Cs2H7Mg2Na (space group I4/mmm) | HSE | calculated band-gap energy 4.04 eV
C20H30N8O8 (space group P-1) | r2SCAN+rVV10 | first-neighbor distance r(H–N) 1.02 Å | first-neighbor distance r(C–H) 1.08 Å | first-neighbor distance r(C–O) 1.23 Å | first-neighbor distance r(O–N) 1.23 Å | first-neighbor distance r(C–N) 1.33 Å | NN C–C separation 1.38 Å
Ag2CaTe2 (space group P-3m1) | r2SCAN+rVV10 | tellurium electric field gradient (V_zz) 7.12 ×10²¹ V/m² | (V_xx − V_yy)/V_zz at the Te site 0.00
ErInMgS4 (space group Imma) | r²SCAN | formation enthalpy -1.60 eV/atom